compound	space group	case	method	remark	result
MoCl4(a) → MoCl3(a) + Cl(a) on the Mo(321) surface with a preadsorbed silicon density of 5.4 atoms/nm²	-	simulation cell of 1.11 nm² in the surface plane	RPBE//rev-vdW-DF2	it may split as it lands; the top lies below the separated reactants or products	energy barrier for the surface reaction from the adsorbed initial state -0.01 eV
Hf-substituted 2H-WSe2 (P63/mmc, 4.17% of W replaced, N_Hf = 6.7×10²⁰ cm⁻³)	-	bulk layered compound, periodic impurities in the neutral charge state, lattice vectors from r2SCAN+rVV10 before doping, SOC off	LAK on r2SCAN+rVV10 geometries	the same calculation in HSE06 missed its lab check	calculated bandgap shift upon doping, measured between the host-like band edges -0.092 eV
SiH3SiH2 adsorbed on Ru(0001) precovered with 5.9 Cl per nm²	-	1.02 nm² cell	optB88-vdW//rev-vdW-DF2	the same calculation in rev-vdW-DF2 missed its lab check on clean surfaces; an adsorbate has partly split	formation energy w.r.t. SiH4(g) + H2(g) -2.48 eV
HfO2(001) (monoclinic, hydroxylated, 7.6 bridging OH/nm²)	-	gain peak (mostly the O-H stretch of OH bonded to two Hf; the lower in wavenumber of 2 such) in the infrared difference spectrum (after less before, reacting groups only, field normal to the surface, 20 cm-1 line width) of the step O-H* + O-MoO2Cl* → (O)2MoO2* + HCl (earlier: MoO2Cl2 binds at O-H and loses Cl as HCl), lateral cell size 1.1 nm²	r2SCAN+rVV10	such values missed their lab check in r2SCAN+rVV10; the product may have lower forms	harmonic wavenumber 3807 1/cm
amorphous-Al2O3/bixbyite-In2O3(001) stack	-	added Cl atom (bonded to 4 In at 2.43 to 2.79 Å; 2.5 Å into the bixbyite In2O3 from the interface) at an O vacancy with added Cl (charge +1; 2.5 Å into the bixbyite In2O3 from the interface) in a stack	PBEsol ΔSCF on HSE06 geometries	atoms' shifts narrowly missed their lab check; one small model of the interface; includes a wider rearrangement of the stack	core-level Cl 2p3/2 binding energy (from the valence band maximum of bixbyite In2O3, calibrated to one measured line) 197.83 eV
otherwise pristine 2×1-reconstructed silicon (001) surface	-	band of the bend of SiH bonded to three Si (2 modes per cell) at the reacting site before the step Cl* + H* → HCl(g) (at the two atoms of one dimer (Si-Cl and Si-H)), lateral cell size 2.4 nm²	r2SCAN+rVV10	not checked against measurements	out-of-plane IR intensity per cell 0.7 km/mol
wurtzite ZnO	P63mc	vacancy of Zn next to interstitial H, net spin 1 μB at charge 0 and 0 μB at charge -1	DD-r2SCAN	the carrier changes its orbital on the way; from an extrapolated curve; such barriers missed their lab check, and real ones can be far lower	classical hole capture barrier at charge -1 from the configuration coordinate diagram 0.06 eV
the intermediate in the aqueous cleavage of the Si-O bond of Si(CH2Cl)(CH3)2-OSiH3 (a cluster model of a silylated oxide or low-k film) by HF2⁻	-	3 further explicit waters, etchant at 1 mol/L, associative path; at this point: adduct	ωB97M-V/SMD//B3LYP-D4	-	Si-O Wiberg bond order (bond to the leaving group) 0.53; intrinsic atomic orbital (IAO) charge on the Si center 1.54 e; IAO charge on the leaving O -1.01 e; new-bond Si–F Wiberg index 0.28
solid Ga(C14H23N2O2)(Me)2 (C14H23N2O2 has SMILES CC(C1=NC(C(C)C)CO1)=C1[N-]C(C(C)C)CO1)	-	hypothetical molecular crystal, packing as in the Al analogue, space group P212121, 8 formula units per primitive cell	rev-vdW-DF2	this method missed its lab check on differences between like compounds; this functional's sublimation energies depend on the pseudopotentials	static energy of sublimation ΔE_sub, phonons and molecular vibrations excluded 118.2 kJ/mol; Δ_subH at 298 K (approximated by static Δ_subE − 2RT) 113.2 kJ/mol; negative of the intermolecular lattice energy 121.9 kJ/mol; ΔE_intra (crystal conformation → relaxed gas-phase conformation) -3.7 kJ/mol
amorphous phase of In-Ga-Zn-O with 2:1:2 cation stoichiometry	-	O atom (bonded to 1 In and 2 Ga; 2.95 Å from the defect) at an O vacancy with one H 2.9 Å away (charge -1; as H on metal; the missing O was bonded to 2 Ga and 1 Zn; the metals nearest to the vacant site are In at 2.1 Å, In at 2.1 Å, Zn at 2.2 Å, Zn at 3.3 Å and Ga at 3.4 Å)	r²SCAN	not checked against measurements; a learned potential made the glass; it may ionize in a larger cell; metals trap two of the electrons, and in HSE06 such forms are almost never as stable as charge +1; includes a lasting rearrangement of the glass; without the cell's charged background, about 0.2 eV higher per unit of positive charge; with the core hole its sign may differ	initial-state O 1s core-level shift (CLS) from the mean O binding energy in the defect-free film 0.24 eV; initial-state oxygen 1s core-electron binding energy minus that of the same atom without the defect -0.30 eV
the gas-phase reaction HfCpCl3 + HOSiH2OSiH2OH → Hf(OSiH2OSiH2OH)CpCl2 + HCl	-	second reactant: a molecular model of a pair of neighbouring silanols; surface modeled: silica	ωB97M-V//ωB97X-D3(BJ)	not checked against measurements; the new group bends back onto the metal, which a surface may not allow	ΔH_rxn at 298 K -25.5 kJ/mol; ΔG of reaction at 100 °C and 1 bar 1.2 kJ/mol
polar-oriented GaN with SiO2 overlayers	-	added Ge atom (bonded to 3 N at 1.78 to 1.80 Å; 1.2 Å into the GaN from the interface at the Ga face (0001) of GaN) at a Ga dangling bond (backed by three N) with Ge in place of the Ga (charge +2; 1.2 Å into the GaN from the interface at the Ga face (0001) of GaN) in a stack	HSE06	one small model of the interface	germanium partial atomic charge (IAO scheme, ground state) 1.35 e
C-type Y2O3	-	Ca atom occupying an Y lattice site paired with a Si atom occupying an Y lattice site (Ca(Y)–Si(Y)), charge 0, on the Y site with 6 O at 2.25 to 2.33 Å, atom: Si with 4 O at 1.67 to 1.69 Å, part of the defect	r²SCAN	-	ground-state Bader charge of Si 3.16 e
amorphous Ga-Zn oxide (Ga:Zn = 2:1)	-	Ga atom (with a share of the trapped electrons; neighbours O at 1.85, 1.92 and 2.05 Å; nearest metal Zn at 2.43 Å; 1.71 Å from the defect) at an O vacancy (charge 0; the missing O was bonded to 2 Ga and 1 Zn; nearest metals Ga at 1.7 Å, Zn at 1.7 Å, Ga at 2.4 Å, Ga at 3.2 Å and Ga at 3.5 Å)	r2SCAN ΔSCF	not checked against measurements; a learned potential made the glass	Ga 2p core-level binding energy shift relative to the Ga average in the defect-free film -0.51 eV
hydroxylated (101) face of α-cristobalite SiO2 with 4.9 OH nm⁻² present as single silanols	-	band of the O-H stretch of weakly hydrogen-bonded OH bonded to Si (one mode per cell) at the reacting site after the step O-H* + Hf(OiPr)4 → O-Hf(OiPr)3* + iPrOH, lateral cell size 1.6 nm²	PBEsol	not checked against measurements; another conformer than in r2SCAN+rVV10; the product may have lower forms; rough, from few k-points	absolute IR intensity A per cell (E ∥ surface, both directions summed) 500 km/mol
amorphous phase of In-Ga-Zn-O with 1:1:2 cation stoichiometry	-	O atom (bonded to 2 In and 2 Zn; 2.81 Å from the defect) at an O vacancy with one H 2.4 Å away (charge -1; as H on metal; the missing O was bonded to 1 In, 1 Ga and 2 Zn; the metals nearest to the vacant site are Zn at 1.5 Å, Zn at 1.6 Å, In at 2.0 Å, Ga at 3.0 Å and Ga at 3.6 Å)	r²SCAN	not checked against measurements; a learned potential made the glass; it may ionize in a larger cell; metals trap two of the electrons, and in HSE06 such forms are almost never as stable as charge +1; includes a lasting rearrangement of the glass; without the cell's charged background, about 0.2 eV higher per unit of positive charge; with the core hole its sign may differ	initial-state O 1s core-level shift (CLS) from the mean O binding energy in the defect-free film -0.26 eV; initial-state oxygen 1s core-electron binding energy minus that of the same atom without the defect -0.07 eV